Calculations on CH2C(O)CHC(CH2)O* + O* -> CH2C(O)CHC(CH)O* + OH* on Co (0001) with RPBE//rev-vdW-DF2 (remark: not checked against measurements) yield a reaction energy with each species adsorbed separately of 0.56 eV. Calculations on near-interfacial V_In in an amorphous HfO2/In3GaZn2O8 bilayer, both layers amorphous (in the amorphous In3GaZn2O8, 3.2 Å away from interface 1) with DFT-HSE06 (remark: one site in one model; shallow levels aren't counted; includes a wider rearrangement of the stack; a broken-symmetry spin state) yield an equilibrium charge state for EF = E_VBM of a-In3GaZn2O8 of 2 e and a q(EF = E_CBM), a-In3GaZn2O8 of -3 e.